Computed values

[r2SCAN meta-GGA] CuTi19N20 (Imma): volume per atom = 9.5 Å³/atom
[r2SCAN meta-GGA] Ir4SiTe7 (R3), (02-21) surface: surface energy σ = 0.69 J m-2
[r2SCAN meta-GGA] AlSiCN (Pca2_1): shear modulus = 163 GPa, tensile modulus = 391 GPa
[r2SCAN+rVV10] ScBi (P63/mmc): B0 = 65 GPa
[DD-RSH-CAM with spin-orbit coupling] Tl3Zn2Ta3O14 (R-3m): calculated VBM–CBM gap = 2.35 eV
[r2SCAN+rVV10] RbSrCl3 (R-3): calculated VBM–CBM gap = 5.83 eV
[r2SCAN meta-GGA] Li4GeSiO6 (Pmn2_1): B0 = 79 GPa
[r2SCAN+rVV10] KHTe2O6F2 (P1): volume per atom = 15.3 Å³/atom
[r2SCAN meta-GGA] Ca9In2O12 (P-1): volume per atom = 13.9 Å³/atom
[r2SCAN meta-GGA] CsHf2Zr3N6 (P-3m1): shear modulus = 100 GPa, tensile modulus = 252 GPa
[r2SCAN meta-GGA] Na3Ta7O19 (P63/m), no spin: density = 7.88 g/cm³, cohesive energy (E_coh) = 6.78 eV atom⁻¹
[the study of a defect (r2SCAN, against HSE06's band edges)] chalcopyrite BeSiN2 (I-42d), interstitial F: defect formation energy at mid-gap under the most favorable growth conditions = 6.78 eV, fluorine interstitial defect formation energy relative to the pure element, with the Fermi level at midgap = 2.48 eV